First-principles data

compound, symmetry, case, theory, result, measured
ordered ZrS0.25Se1.75, -, "2D sheet, ε_biax = +1.5% in plane", WC, CBM depth below vacuum 5.2 eV, -
3C-carborundum, -, "+3% uniaxial deformation along [110], cell otherwise fixed", GLLB-SC, CBM effective mass 0.31 mₑ, "unstrained SiC (zincblende, F-43m): electron mass = 0.31 m_e"
PbB2SnO6, R-3, -, PBE, calculated band gap Eg 3.3 eV, -
WCo3, P63/mmc, fixed WRu3 cell, PW91, magnetic moment 0.4 μB per atom, -
HgSbS2, P3m1, -, PBE, heat of formation 0.1 eV/atom, -
PbSi5, P3m1, -, LDA, N(E) within ~0.2 eV of EF 0.159 states/eV per atom, -
ZrNbCN, P4/mmm, -, PBE, density 7.432 g/cm³; average nearest-neighbor distance ⟨dNN⟩ 2.264 Å; lattice parameter a 3.202 Å; unit-cell parameter c 4.578 Å; mean distance between the zirconium site and the 6 closest atoms 2.273 Å, -
ScPtSb, F-43m, fixed YPtSb cell, PBEsol, lowest zone-center optical phonon frequency (negative if imaginary) 123.3 cm-1, -
ordered Ga0.75Al0.25N, Pm, (001) plane strained biaxially by -0.75%, PET-MAD-S 1.6 (machine-learned potential), strain energy 1.603 meV per atom; average of the two in-plane principal stresses (tension taken as positive) -3.066 GPa, -
CuAl3, P4/mmm, -, PBEsol, B0 98 GPa, -
In2Ga3P5, R3m, at 6 GPa, PBEsol0, calculated lowest direct bandgap 2.459 eV, "Ga0.6In0.4P (alloy, F-43m): optical gap = 1.85 eV (continuous film 3-3.5 nm thick on GaP(111), ion-implanted and annealed, light absorption edge extrapolation)"
ordered Sn0.5Si0.5O2, P2, (100) plane strained biaxially by -1.2%, vdW-DF-cx, CBM effective mass 0.46 mₑ, -
cubic perovskite barium tin oxide, -, (111) plane strained biaxially by +2%, r2SCAN+D3(BJ), strain energy 11.31 meV per atom; average of the two in-plane principal stresses (tension taken as positive) 6.478 GPa, -
K3Sb, P63/mmc, -, vdW-DF2, calculated band gap Eg 0.3 eV, "band gap = 1.1 eV (hexagonal, Na3As type, n-type)"
trigonal Te, P3221, -, PBEsol, B0 37 GPa, bulk modulus = 23 GPa (298 K)
FePdNi2, R3m, -1% strain applied along the [0001] axis, r2SCAN, magnetic moment 1.2 μB per atom, -